Q: What does ωB97M-V/SMD//B3LYP-D4 with no outer waters give for the reaction of [Ga(C2H3N3)(H2O)5]³⁺ with C2H3N3 in water to yield [Ga(C2H3N3)2(H2O)4]³⁺ and H2O (ligand, in any protonation state: 1,2,4-triazole) (remark: this method missed its lab check; the method's mean absolute error on like measurements is 8.1 log units)?
A: The log10 of the binding constant at 25 °C is 2.7 and the standard Gibbs energy of reaction at 25 °C is -15.2 kJ/mol.

Task: estimate the DLPNO-CCSD(T)/CBS//B3LYP-D4 plus ωB97M-V/SMD solvation with no outer waters result for the aqueous equilibrium [Y(HO2)(H2O)6]²⁺ + HO2⁻ ⇌ [Y(HO2)2(H2O)5]⁺ + H2O (ligand, in any protonation state: peroxide) (remark: the same calculation in ωB97M-V/SMD missed its lab check; the method's mean absolute error on like measurements is 9.5 log units).
Answer: log10 of the binding constant at 25 °C 10.8